Calculated properties

Formula, Space group, Case, Functional, Remark, Result
aluminum nitride (AlN), No. 186, "substitutional S on the N site at a pure-screw threading dislocation (b = c), screw dislocation, b = [0001], line parallel to b, lowest-energy core configuration found, 1 defect per 10.0 Å of dislocation length", r²SCAN, this method missed its lab check in Si, "binding energy to the dislocation (positive if they attract, Fermi level 1.18 eV above the valence band) 3.10 eV; binding energy to the dislocation (positive if they attract, Fermi level 3.33 eV above the valence band) 3.27 eV"
"gallium zinc oxide (amorphous, 2 Ga per 1 Zn)", -, "O atom (bonded to 2 Ga and 1 Zn; 3.06 Å from the defect) at an O vacancy (charge +2; the missing O was bonded to 2 Ga and 1 Zn; nearest metals Zn at 2.2 Å, Ga at 2.7 Å, Ga at 3.3 Å, Ga at 3.5 Å and Zn at 3.5 Å)", r²SCAN, "not checked against measurements; a learned potential made the glass; without the cell's charged background, about 0.2 eV higher per unit of positive charge; with the core hole its sign may differ", initial-state O 1s binding-energy shift (relative to its element's mean in the defect-free film) 0.18 eV; initial-state O 1s binding-energy shift (relative to the same atom without the defect) 0.15 eV
gaseous BS, -, name: boron monosulfide, binary-encounter-Bethe (BEB) theory on G0W0 levels//ωB97X-D3(BJ), this method missed its lab check, peak total electron-impact ionization cross section 5.67 Å²
second transition state in the aqueous oxidation of the Si-H bond of SiH2(SiH3)-H (a cluster model of silicon) by H2O2 with NH3, -, "3 further explicit waters, etchant at 1 mol/L, its parts already together, multistep oxidation; at this point: H-O forms, Si-H breaks and O-O breaks", ωB97M-V/SMD//B3LYP-D4, -, Si-H Wiberg bond order (bond to the leaving group) 0.54; intrinsic atomic orbital charge on the central Si 0.64 e; intrinsic atomic orbital charge on the leaving H -0.19 e
β-Si3N4(10-10) functionalized with NH2 at 4.5/nm² and NH at 4.5/nm², -, "band of the scissor of NH2 bonded to Hf and Si (mixed with the scissor of NH2 bonded to Si; one mode per cell) at the reacting site after the step N-H* + HfCl4 → N-HfCl3* + HCl, cell covering 1.3 square nanometres", GGA-PBEsol, such values missed their lab check in r2SCAN+rVV10; the product may have lower forms, harmonic wavenumber 1537 cm-1
pristine cobalt (0001) substrate, -, "I atom (bonded to Hf, and to 3 Co of the surface) of intact adsorbed HfI4, at a coverage of 1.19/nm²", r²SCAN+rVV10, -, bond length I-Hf 3.05 Å; shortest bond length I-Co (to the surface) 2.67 Å; longest bond length I-Co (to the surface) 2.89 Å; height above the adsorbate-free surface's top heavy atom 2.4 Å
the reaction Ru(acac)2(CO)2* → Ru(CH3C(O)CC(CH3)O)(acac)(CO)2* + H* on Al-terminated RuAl(100) precovered with 11.2 H per nm², -, "1.61 nm² cell, acac: acetylacetonate", rev-vdW-DF2, "this method missed its lab check on clean surfaces' barriers; the barrier may be far too high, as the path may not begin at the reactant's lowest pose; any barrier to entering the layer is left out", energy of the transition state relative to the gas-phase reactant -3.14 eV
TiO2 in the anatase structure with Ti-site substitution of 1 Ce per 16 f.u., -, fully optimized at 0 GPa, GGA-PBEsol, the same calculation in r2SCAN+rVV10 missed its lab check; the rutile cell can't hold a distortion that may lower it; these methods wrongly put other TiO2 phases below rutile, energy relative to the rutile phase -51.7 meV per formula unit
the reaction Ir(acac)3* → Ir(CH3C(O)CC(CH3)O)(acac)2* + H* on Ir(211) precovered with 5.5 CO per nm², -, "1.82 nm² cell, acac: acetylacetonate", harmonic transition-state theory on optB88-vdW//rev-vdW-DF2, "the same calculation in rev-vdW-DF2 missed its lab check on clean surfaces' barriers; any barrier to entering the layer is left out; may be too fast, as any rise to the separated fragments isn't counted", "log10 of the reaction probability per collision from the gas (300 °C, if the layer doesn't block it) 0.0"
pristine (111) facet of Ag, -, "ordered monolayer of the thiol C11H24OS (R-SH → RS* + ½ H2, R = 11-hydroxyundecyl), packing density 5.56 molecules/nm², 2 per supercell", rev-vdW-DF2, not checked against measurements, work function of the uncoated surface 4.77 eV
bare amorphous Al2O3, -, "Zr atom (in Cl3Zr; bonded to 3 Cl, and to 2 O of the surface) of reacted ZrCl4 (split into Cl3Zr (on Al and O) and Cl (on Al)), coverage 0.90 per nm²", r²SCAN+rVV10, "one small patch, and a learned potential made the glass; other products may be lower", shortest bond length Zr-Cl 2.33 Å; longest bond length Zr-Cl 2.54 Å; shortest bond length Zr-O (to the surface) 1.99 Å; longest bond length Zr-O (to the surface) 2.14 Å; height above the adsorbate-free surface's top heavy atom 1.4 Å
Os2Al3, No. 139, "unsupported nanowire of diameter 0.75 nm with its axis along [100], made, periodic Al6Os4 cell of 10 atoms, current parallel to the wire, at 300 K", r²SCAN, "not checked against measurements; magnetic here, unlike the bulk, perhaps spuriously; functionals differ widely on its moments; another spin state competes; another spin state is nearly tied, and may conduct very differently", ballistic conductance 3.93 G₀; ballistic conductance per cross-sectional area 0.693 ×10¹⁵ S/m²; ratio to the bulk's ballistic conductance per area 1.30; ratio to the bulk's conductivity (at the same constant relaxation time) 0.979; share of the ballistic conductance in the majority spin channel 51 %
reaction NiCp2(g) + 5 AlH3(N(CH3)3)(g) → NiAl3(s) + 2 AlCp(g) + 5 N(CH3)3(g) + 15/2 H2(g), -, -, ωB97M-V with measured sublimation enthalpies and rev-vdW-DF2's formation energy of the solid, this method missed its lab check, reaction enthalpy at 298 K -0.45 eV
diffusion of the pair of substitutional C and a vacancy on Si sites along the (131) twin boundary in C54 TiSi2, -, with a the shortest axis and c the longest, r²SCAN, not checked against measurements, "migration barrier (along [10-1]) 1.42 eV; migration barrier (in the plane, perpendicular to [10-1]) 1.93 eV; migration barrier in the easiest direction minus the bulk's 0.08 eV; migration barrier in the easiest direction minus the bulk's, plus the segregation energy -1.58 eV"
"H3PO4 attack on the Si-O bond of the SiF3-OAl(OH)3⁻ cluster, a model of Al silicate, in water", -, "associative attack at 1 molar etchant, with 3 more water molecules included explicitly", ωB97M-V/C-PCM//B3LYP-D4, "this method missed its lab check; includes the metal's uptake of water; the metal may hold too few waters; forms with a further bridge, which can be much lower, were left out", "Gibbs energy of the fourth transition state relative to the separated reactants (H transfer, 25 °C) -3.2 kJ/mol; Gibbs energy of the fourth intermediate relative to the separated reactants (adduct, 25 °C) -9.4 kJ/mol; Gibbs energy of the fifth transition state relative to the separated reactants (Si-O breaks, 25 °C) 24.4 kJ/mol; Gibbs energy of the product complex relative to the separated reactants (25 °C) -1.3 kJ/mol"
first transition state in the aqueous cleavage of the Ge-Ge bond of Ge(OH)2F-GeH3 (a cluster model of germanium) by OH⁻, -, "3 further explicit waters, etchant at 1 mol/L, associative path; at this point: Ge-O forms and 2 H transfers", ωB97M-V/SMD//B3LYP-D4, -, Ge-Ge Wiberg bond order (bond to the leaving group) 0.90; intrinsic atomic orbital charge on the central Ge 1.37 e; intrinsic atomic orbital charge on the leaving Ge 0.26 e; Ge-O Wiberg bond order (forming bond) 0.28
elementary step cyclo[CH2CH2CHCHCH]* → c-C5H6* + H* on the silicon-terminated Mo5Si3(110) surface, -, -, r²SCAN+rVV10//rev-vdW-DF2, the same calculation in rev-vdW-DF2 missed its lab check, activation barrier from the adsorbed reactant 0.50 eV
a-InGaZnO4 model prepared by cooling at 3 K/ps, -, "O atom (bonded to 1 In, 1 Ga and 1 Zn; 3.05 Å from the defect) at an O vacancy (charge 0; the missing O was bonded to 2 In and 2 Zn; nearest metals In at 1.9 Å, In at 1.9 Å, Zn at 2.2 Å, Zn at 2.3 Å and Ga at 3.4 Å)", HSE06 on r²SCAN geometries, such values missed their lab check; a learned potential made the glass, quadrupole coupling C_Q of ¹⁷O 4.88 MHz
"dissociation of Cl from adsorbed SiClOC(CH3)(CHC(CH3)(O)), leaving SiOC(CH3)(CHC(CH3)(O))* with Cl* also adsorbed, on the Co/Si-terminated (110) facet of CoSi2", -, -, harmonic transition-state theory on optB88-vdW//rev-vdW-DF2, the same calculation in rev-vdW-DF2 missed its lab check on barriers, "log10 of the forward rate constant in s⁻¹ (200 °C) 4.4; log10 of the forward rate constant in s⁻¹ (300 °C) 5.9; log10 of the forward rate constant in s⁻¹ (400 °C) 6.9; log10 of the backward rate constant in s⁻¹ (300 °C, per site at unit coverages) 10.6"
rhombohedral perovskite lanthanum aluminum oxide, -, "Mg atom occupying an Al lattice site (Mg(Al)), net magnetization 2 μB (q = +1), 1 μB (q = 0)", HISS, -, mass-weighted displacement ΔQ between the charge states (+1/0) 2.96 amu^½ Å; largest displacement of an atom between the charge states (+1/0) 0.21 Å
"Si(100)-(2×1), with one H on each dimer atom", -, "reaction Si-H* + GaMe3 → Si-Me* + GaHMe2 (ligand's swap with surface hydrogen), 1.18 nm² cell", r²SCAN+rVV10, "its k-points omit Γ, so the gap may be too wide", "highest occupied level of the slab (before the step, relative to vacuum) -5.25 eV; lowest unoccupied level of the slab (before the step, relative to vacuum) -3.56 eV; highest occupied level of the slab (after the step, with any gaseous product gone, relative to vacuum) -5.08 eV"
the aqueous cleavage of the Si-O bond of Si(OH)2F-OH by H2PO4⁻, -, "3 further explicit waters, etchant at 1 mol/L, associative path", LC-ωPBE-D3(BJ)/SMD//B3LYP-D4, this method missed its lab check; the change with temperature is unreliable, "log10 of the Eyring rate per bond in s⁻¹ (80 °C, 1 mol/L of etchant) 7.4; log10 of the Eyring rate per bond in s⁻¹ (160 °C, 1 mol/L of etchant) 6.6"
near-interface O vacancy in SiO2/GaN(1-100), -, "4.5 Å from interface 1 in a-SiO2, coordinated by 2 Si", HSE, one site in one model, "net spin moment (charge state 0) 0.00 μB; shortest distance across the vacancy, Si-Si (charge state 0) 2.38 Å"
"Y/W co-substituted Pca2₁ Hf0.5Zr0.5O2 (Y on 6.25% of cation sites, W on 3.12% of cation sites)", -, "cell relaxed to zero stress, single Zr15Hf14Y2WO64 SQS, all units switched together through Pbcm, oxygen penetrating the cation planes", r²SCAN+rVV10, this method missed its lab check; real films switch at far lower fields, intrinsic coercive field from the path's steepest slope (forward) 15.9 MV/cm; intrinsic coercive field from the path's steepest slope (backward) 15.7 MV/cm